Calculated properties

At the PBEsol level, substitutional Sn on the Zn site (Sn_Zn) in ZnTe (No. 181) (1 of 12 replaced) shows a substitution energy of 0.81 eV.
At the r²SCAN level, substitutional Tl on the Cd site (Tl_Cd) in Cd3BeSe4 (No. 215) (1 of 12 replaced) shows a lattice constant a of 5.914 Å, a mean distance from the doped site to its 4 nearest neighbours of 2.841 Å and a change in volume per atom of 1.609 %.
According to SG4, the (001) surface of BaTeS3 (Pnma) (11.0 Å film) has an electron affinity of 2.81 eV.
At the PBEsol level, a neutral Zr vacancy defect (Vac_Zr) in Zn5Pd4Zr (No. 123) (40-atom cell, μ_i = μ_i(pure element)) (remark: doubtful) shows a formation energy of 2.33 eV.
According to HSE06, CuPd4(110) (No. 139) (7.7 Å slab) has a density of states within about 0.2 eV of the Fermi level of 0.680 states/eV per atom.
According to PBEsol, a neutral As-on-Ga antisite defect (As_Ga) (site 3 of 4) in Al3Ga4P4As3 (No. 160) (42-atom cell, μ_i = μ_i(pure element)) (remark: doubtful: it relaxed to a cell whose proportions differ from the given one's by over 8%) has a formation energy of 2.27 eV.
At the r2SCAN+D4 level, BeLiAs(11-20) (No. 186) (3.8 Å slab) shows a calculated smallest direct gap of 1.409 eV.
At the r2SCAN+SOC level, the (11-20) surface of Rb2LiRhBr6 (P-3m1) (14.5 Å film) (remark: doubtful: it includes the strain energy of another functional's geometry) shows a surface energy of 0.16 J/m2.
At the LDA level, FeTaZr2(110) (No. 99) (4.4 Å slab) shows a magnetic moment of 0.00 μB/atom.
At the SevenNet-l3i5 (machine-learned potential) level, Zn5Au6Mg(001) (No. 71) (19.7 Å slab) shows a surface energy of 0.67 J/m2.
According to HSE12s, Zn3CdMgTe5 (No. 160) has a calculated band gap of 1.98 eV.
According to MACE-MPA-0 (machine-learned potential), substitutional Er on the Y site (Er_Y) in YB6 (No. 221) (1 of 4 replaced) has a substitution energy of 0.25 eV.
At the SOGGA11 level, a neutral O vacancy defect (Vac_O) (site 2 of 5) in Fe2B2O5 (No. 2) (36-atom host supercell) shows a density of states within about 0.4 eV of the Fermi level of 0.307 states/eV per atom, a spin polarisation near the Fermi level of -85.69 %, a net spin moment of the cell of 31.93 μB and a largest spin moment on one atom of 3.712 μB.
At the PBEsol level, a neutral Ti vacancy defect (Vac_Ti) in Al5RuTi (No. 123) (28-atom host supercell) shows a density of states within about 0.4 eV of the Fermi level of 0.395 states/eV per atom.
At the AM05 level, AlCu2Sc(110) (No. 225) (8.7 Å slab) shows a work function of 3.43 eV.
According to r2SCAN+SOC, substitutional Cd on the Ga site (Cd_Ga) in Al3GaZn4Y2 (No. 115) (1 of 4 replaced) (remark: doubtful: it includes the strain energy of another functional's geometry) has a substitution energy of 0.45 eV.